{"compound": "hexagonal PdTe", "system": "(0001) in-plane biaxial strain of -0.75%", "method": "DFT-PBEsol", "lattice strain perpendicular to the (0001) planes [%]": 0.779}
{"compound": "wurtzite ZnS", "system": "(0001) in-plane biaxial strain of +0.8%", "method": "DFT-PBEsol", "lattice strain perpendicular to the (0001) planes [%]": -0.493}
{"compound": "CaMg2N2", "space_group": "P-3m1", "system": "(0001) in-plane biaxial strain of -0.8%", "method": "DFT-PBEsol", "lattice strain perpendicular to the (0001) planes [%]": 0.526}
{"compound": "ordered Ge0.5Si0.5C", "space_group": "R3m", "system": "(0001) in-plane biaxial strain of +3%", "method": "DFT-PBEsol", "lattice strain perpendicular to the (0001) planes [%]": -0.507}
{"compound": "InAlN2", "space_group": "R3m", "system": "-3% biaxial strain in the (0001) plane", "method": "DFT-PBEsol", "lattice strain perpendicular to the (0001) planes [%]": 1.554}
{"compound": "PtCoO2 delafossite", "system": "(0001) in-plane biaxial strain of +4.5%", "method": "DFT-PBEsol", "lattice strain perpendicular to the (0001) planes [%]": -2.213}
{"compound": "NiAs-type SnCu", "system": "(0001) in-plane biaxial strain of +2.4%", "method": "DFT-PBEsol", "lattice strain perpendicular to the (0001) planes [%]": -1.188}
{"compound": "NiAs-type PtSn", "space_group": "P63/mmc", "system": "-2.4% biaxial strain in the (0001) plane", "method": "DFT-PBEsol", "lattice strain perpendicular to the (0001) planes [%]": 1.637}
{"compound": "Ni2Ga3", "space_group": "P-3m1", "system": "(0001) in-plane biaxial strain of -1%", "method": "DFT-PBEsol", "lattice strain perpendicular to the (0001) planes [%]": 0.512}
{"compound": "beta-MoB2", "space_group": "R-3m", "system": "+0.5% biaxial strain in the (0001) plane", "method": "DFT-PBEsol", "lattice strain perpendicular to the (0001) planes [%]": -0.244}
{"compound": "ordered Sc0.5Al0.5N", "space_group": "P3m1", "system": "(0001) in-plane biaxial strain of -3%", "method": "DFT-PBEsol", "lattice strain perpendicular to the (0001) planes [%]": 3.827}
{"compound": "O3-NaScO2", "system": "(0001) in-plane biaxial strain of +2%", "method": "DFT-PBEsol", "lattice strain perpendicular to the (0001) planes [%]": -0.917}
{"compound": "LaAuGe", "space_group": "P6_3mc", "system": "(0001) in-plane biaxial strain of +1.5%", "method": "DFT-r2SCAN", "lattice strain perpendicular to the (0001) planes [%]": -1.758}
{"compound": "wurtzite ZnO", "space_group": "P63mc", "system": "+1.5% biaxial strain in the (0001) plane", "method": "DFT-PBEsol", "lattice strain perpendicular to the (0001) planes [%]": -1.587}
{"compound": "GaBNAs", "space_group": "P-6m2", "system": "(0001) in-plane biaxial strain of -0.5%", "method": "PBE+D3(BJ)", "remark": "doubtful", "lattice strain perpendicular to the (0001) planes [%]": 0.035}
{"compound": "NaYSe2", "space_group": "R-3m", "system": "-1.6% biaxial strain in the (0001) plane", "method": "DFT-PBEsol", "lattice strain perpendicular to the (0001) planes [%]": 1.258}